## zircon-type EuVO4
HSE06+D3 results
site-resolved spin magnetic moment of Eu: 5.89 Bohr magnetons

## EuZnGeS4 (Fddd)
revPBE+D3 results
site-resolved spin magnetic moment of Eu: 6.70 Bohr magnetons

## Eu3Fe5O12 (Ia-3d)
B3LYP results
site-resolved spin magnetic moment of Eu: 5.93 Bohr magnetons
site-resolved spin magnetic moment of Fe: 3.96 Bohr magnetons

## EuSe2 (I4/mcm, no. 140)
PBE0 results
site-resolved spin magnetic moment of Eu: 6.93 Bohr magnetons

## scheelite-type EuWO4
r2SCAN+D4 results
site-resolved spin magnetic moment of Eu: 6.65 Bohr magnetons
site-resolved spin magnetic moment of W: 0.07 Bohr magnetons

## EuGa2Se4 (Fddd, no. 70)
r2SCAN0 results
site-resolved spin magnetic moment of Eu: 6.97 Bohr magnetons

## rock-salt EuSe
rVV10 results
site-resolved spin magnetic moment of Eu: 6.75 Bohr magnetons
expt.: ordered moment = 6.96 μB (NaCl type, for Eu, extrapolated to 0 K)

## EuCd2P2 (P-3m1, no. 164)
GGA-PBE results
site-resolved spin magnetic moment of Eu: 6.77 Bohr magnetons

## rock-salt EuTe
HSE results
site-resolved spin magnetic moment of Eu: 6.96 Bohr magnetons
expt.: ordered moment = 6.94 μB (NaCl type, for Eu, extrapolated to 0 K)

## Eu3S4 (I-43d)
HSE06+D3 results
site-resolved spin magnetic moment of Eu: 6.36 Bohr magnetons

## Eu3In2P4 (Pnnm, no. 58)
rVV10 results
site-resolved spin magnetic moment of Eu: 6.71 Bohr magnetons

## skutterudite EuOs4Sb12
LDA results
site-resolved spin magnetic moment of Eu: 6.76 Bohr magnetons
site-resolved spin magnetic moment of Os: 0.06 Bohr magnetons

## EuBiW2O9 (Pnma)
r2SCANh results
site-resolved spin magnetic moment of Eu: 5.91 Bohr magnetons

## Eu (Im-3m, no. 229)
r2SCAN+D4 results
site-resolved spin magnetic moment of Eu: 7.28 Bohr magnetons
expt.: Eu (bcc, Im-3m): ordered moment = 5.9 μB (for Eu, helicoidal structure)

## Eu2ZnGe2OS6 (P-421m, no. 113)
PBE+D3 results
site-resolved spin magnetic moment of Eu: 6.70 Bohr magnetons

## EuO (Fm-3m, no. 225)
GGA-PBEsol results
site-resolved spin magnetic moment of Eu: 6.51 Bohr magnetons
expt.: ordered moment = 6.9 μB (rock salt, for Eu)

## Eu2O2(SO4) (C2/c)
PBE+D3 results
site-resolved spin magnetic moment of Eu: 6.02 Bohr magnetons
site-resolved spin magnetic moment of O: 0.24 Bohr magnetons

## KEuSiS4 (P21)
GGA-PBE results
site-resolved spin magnetic moment of Eu: 6.38 Bohr magnetons

## EuCdGeS4 (Ama2, no. 40)
r2SCANh results
site-resolved spin magnetic moment of Eu: 6.90 Bohr magnetons

## KEuGeS4 (P21)
B3LYP results
site-resolved spin magnetic moment of Eu: 6.24 Bohr magnetons

## EuMg2Sb2 (P-3m1, no. 164)
revPBE+D3 results
site-resolved spin magnetic moment of Eu: 6.83 Bohr magnetons

## cubic perovskite EuTiO3
RPBE results
site-resolved spin magnetic moment of Eu: 6.66 Bohr magnetons

## EuPd2Si2 (I4/mmm, no. 139)
LAK results
site-resolved spin magnetic moment of Eu: 6.73 Bohr magnetons

## Eu9MgB20O41S2 (P63/m, no. 176)
r2SCAN+rVV10 results
site-resolved spin magnetic moment of Eu: 6.35 Bohr magnetons